First-principles data

When HfZrRe2Si2 (No. 189) is calculated with revTPSS, the density of states within about 0.4 eV of the Fermi level is 0.258 states/eV per atom.
We ran LDA on Cr2As (P4/nmm) and found that its density of states within about 0.4 eV of the Fermi level is 1.016 states/eV per atom and its largest spin moment on one atom is 0.957 μB. In the lab, it shows an ordered moment of 1.2 μB (for Cr, 77 K, Cr II site).
When CuSn5O6 (No. 99) is calculated with MS2, the density of states within about 0.4 eV of the Fermi level is 0.130 states/eV per atom.
When T′-La4Ni3O8 ((001) plane strained biaxially by +2%, remaining dimensions unchanged) is calculated with revPBE (remark: doubtful), the density of states within about 0.4 eV of the Fermi level is 0.325 states/eV per atom.
We ran PBE on Nb5MoN6 (No. 38) (-2% uniaxial strain parallel to [010]) and found that its density of states within about 0.4 eV of the Fermi level is 0.212 states/eV per atom, its energy relative to the unstrained cell is 6.866 meV/atom and its uniaxial stress, positive in tension is -10.51 GPa.
When Nb4CN3 (No. 156) (ordering with P3m1 symmetry, 12% of pairs unlike) is calculated with r2SCAN+D3(BJ)-ATM, the density of states within about 0.4 eV of the Fermi level is 0.394 states/eV per atom and the energy relative to the P-6m2 order is -25.01 meV/atom.
When W2V2S7Se (No. 6) (keeping the W2Mo2S7Se lattice) is calculated with rev-vdW-DF2, the density of states within about 0.4 eV of the Fermi level is 0.457 states/eV per atom.
When CoPdNi2Si8 (No. 8) (at 1.5 GPa) is calculated with WC, the density of states within about 0.4 eV of the Fermi level is 0.214 states/eV per atom.